First-principles data

| Formula | Functional | Remark | Result |
|---|---|---|---|
| amorphous C65Si19H16 at 2.495 g/cm³ | r2SCAN+rVV10 | a learned potential made the glass | elastic modulus 209 GPa; average bond length 1.687 Å; E_form 0.394 eV atom⁻¹; pressure (−Tr(σ)/3) 6.9 GPa |
| amorphous As37Se39Te24 | r2SCAN+rVV10 | a learned potential made the glass | gravimetric density 4.857 g/cm^3; elastic modulus 17.5 GPa; average coordination number 2.40; average bond length 2.519 Å; E_form 0.0198 eV atom⁻¹ |
| amorphous 72.6SiO2-15.3B2O3-12.1Al2O3 (mol%) | r2SCAN with HSE06's shift | a learned potential made the glass | calculated optical gap E_opt from Tauc extrapolation 7.35 eV; n(633 nm) 1.498 |
| a-Ge33Te38Se29 | r2SCAN+rVV10 | a learned potential made the glass | gravimetric density 4.890 g/cm^3; elastic modulus 19.7 GPa; average coordination number 2.68; average bond length 2.538 Å; E_form -0.0550 eV atom⁻¹ |
| amorphous 65SiO2-35ZnO (mol%) | r2SCAN+rVV10 | a learned potential made the glass | gravimetric density 3.028 g/cm^3; elastic modulus 63.6 GPa; mean coordination of the cations 3.98; average bond length 1.743 Å; E_form -2.59 eV atom⁻¹ |
| a-La0.5Al0.29Hf0.21O0.871N0.49 | r²SCAN | a learned potential made the glass | static dielectric constant 21.2 |
| a-Si0.83Al0.17O0.712N0.802 | r2SCAN with HSE06's shift | a learned potential made the glass | calculated optical gap E_opt from Tauc extrapolation 5.01 eV; n(633 nm) 1.819 |
| amorphous 58.8MgO-17.6Al2O3-23.5SiO2 (mol%) | a learned potential | - | specific mass 2.796 g/cm^3; total atom concentration 83.37 atoms/nm³; average cation CN 4.485 |
| a-Al0.7La0.3O0.879N0.414 | r2SCAN+rVV10 | a learned potential made the glass | gravimetric density 4.353 g/cm^3; elastic modulus 124 GPa; mean coordination of the cations 4.88; average bond length 2.118 Å; E_form -2.72 eV atom⁻¹ |
| amorphous As24Sb6Se70 | HSE | a learned potential made the glass | calculated Eg excluding tail states 2.07 eV |
| a-Si15Ga5Se80 | a learned potential | - | specific mass 3.718 g/cm^3; total atom concentration 31.59 atoms/nm³; average coordination number 2.415 |
| amorphous 84.5SiO2-12.4GeO2-3.1Al2O3 (mol%) | r2SCAN with HSE06's shift | a learned potential made the glass | calculated optical gap E_opt from Tauc extrapolation 6.68 eV; n(633 nm) 1.482 |
| amorphous Si60Al25La15 oxide | a learned potential | - | specific mass 2.974 g/cm^3; total atom concentration 68.47 atoms/nm³; average cation CN 4.49 |
| amorphous 88Ta2O5-12La2O3 (mol%) | r²SCAN | a learned potential made the glass | static dielectric constant 17.9 |
| amorphous Ti91Ta9 oxide | r2SCAN with HSE06's shift | a learned potential made the glass | calculated optical gap E_opt from Tauc extrapolation 4.06 eV; n(633 nm) 2.427 |
| Fe48P21Co17B14 metallic glass | r²SCAN | a learned potential made the glass | gravimetric density 6.907 g/cm^3; average coordination number 11.2; average bond length 2.441 Å; E_form -0.120 eV atom⁻¹ |
| a-Si0.7Al0.3O0.636N0.809 | r²SCAN | a learned potential made the glass | static dielectric constant 8.34 |
| amorphous 57.1SiO2-37CaO-5.8Al2O3 (mol%) | r2SCAN+rVV10 | a learned potential made the glass | gravimetric density 2.714 g/cm^3; elastic modulus 75.1 GPa; mean coordination of the cations 4.76; average bond length 1.990 Å; E_form -3.16 eV atom⁻¹ |
| a-Si0.92Zr0.08ON0.667 | r2SCAN with HSE06's shift | a learned potential made the glass | calculated optical gap E_opt from Tauc extrapolation 4.00 eV; n(633 nm) 1.769 |
| a-Ge33Te37Se20S10 | r2SCAN with HSE06's shift | a learned potential made the glass; this method failed a lab check: Tauc gap, between like materials | calculated optical gap E_opt from Tauc extrapolation 0.832 eV |
| amorphous 71.1SnO2-17.8SiO2-5.6Ga2O3-5.6In2O3 (mol%) | r2SCAN+rVV10 | a learned potential made the glass | gravimetric density 5.692 g/cm^3; elastic modulus 108 GPa; mean coordination of the cations 5.41; average bond length 2.005 Å; E_form -1.93 eV atom⁻¹ |
| Co56P24Ni20 metallic glass | r²SCAN | a learned potential made the glass | gravimetric density 7.947 g/cm^3; average coordination number 11.8; average bond length 2.470 Å; E_form -0.187 eV atom⁻¹ |
| amorphous Si60Al28B12 oxynitride with 18% N | r2SCAN with HSE06's shift | a learned potential made the glass | calculated optical gap E_opt from Tauc extrapolation 5.92 eV; n(633 nm) 1.635 |
| amorphous Si44Y28Mg20Ti8 oxynitride with 17% N | r²SCAN | a learned potential made the glass | E_form -2.871 eV atom⁻¹ |
| a-Al0.87Sr0.13O1.026N0.273 | r²SCAN | a learned potential made the glass | static dielectric constant 10.2 |
| amorphous Si74N26 at 2.458 g/cm³ | r2SCAN with HSE06's shift | a learned potential made the glass; this method failed a lab check: refractive index | n(633 nm) 3.591 |
| amorphous Ge26Se64Te10 | r2SCAN with HSE06's shift | a learned potential made the glass; this method failed a lab check: Tauc gap, between like materials | calculated optical gap E_opt from Tauc extrapolation 1.54 eV |
| a-Si67N19H14 (2.244 g/cm3) | r²SCAN | a learned potential made the glass | static dielectric constant 13.5 |
| a-As31Se52Te17 | r2SCAN with HSE06's shift | a learned potential made the glass; this method failed a lab check: Tauc gap, between like materials | calculated optical gap E_opt from Tauc extrapolation 1.13 eV |
| amorphous 42.9Al2O3-57.1SrO (mol%) | r2SCAN with HSE06's shift | a learned potential made the glass | calculated optical gap E_opt from Tauc extrapolation 5.19 eV; n(633 nm) 1.684 |
| amorphous 42.9Ga2O3-28.6GeO2-28.6SnO2 (mol%) | r2SCAN with HSE06's shift | a learned potential made the glass | n(633 nm) 1.916 |
| amorphous 50Ta2O5-50Y2O3 (mol%) | r2SCAN with HSE06's shift | a learned potential made the glass | calculated optical gap E_opt from Tauc extrapolation 4.93 eV; n(633 nm) 2.061 |